[r2SCAN+U+rVV10] GaMoO4 (space group I41md): formation energy = -2.04 eV per atom
[r2SCAN] Cs3YTe3 (space group C2/m, no. 12): density = 3.81 g/cm³, energy above competing phases = 30 meV/atom, cohesive energy = 3.31 eV/atom
[r2SCAN+rVV10] (100) Pb5Bi4 surface (space group P21/m, no. 11): surface energy = 0.44 J/m²
[r2SCAN+rVV10] InTe3 (space group Cmcm): volume = 30.7 Å³ per atom